Zr₆GaC₄ [Cmcm, no. 63]
functional: r²SCAN
density: 6.59 g/cm³
energy above competing phases: -5 meV/atom
cohesive energy: 7.05 eV/atom
states at Fermi level: 0.31 per eV per atom

indium tellurate (In₂TeO₆) [P321, no. 150]
functional: HSE
electronic permittivity: 3.78
lowest optical vibration at Γ: 103 cm⁻¹
highest vibration at Γ, with the longitudinal shift: 790 cm⁻¹